With hybrid DFT (HSE06), we obtain for the silver–vacancy complex (Ag<sub>Zn</sub>–V<sub>O</sub>) in wurtzite ZnO (charge 0, spin 1/2, about Cs symmetry, nucleus: Zn with 3 O at 1.93 to 1.94 Å, 2.79 Å from the atom with the most spin) (remark: this charge is never the stable one; the isotropic part lacks core polarization) an a<sub>iso</sub>(⁶⁷Zn) of 48.0 MHz and an axial hyperfine parameter b(⁶⁷Zn) (where A∥ = a + 2b) of 6.01 MHz.